{"formula": "Mo3Cu", "sg": "P2/m, No. 10", "case": "constrained to the Mo3Ag lattice", "xc": "hybrid DFT (HSE06)", "lowest optical phonon at the zone centre (negative if imaginary) [cm⁻¹]": 54.16}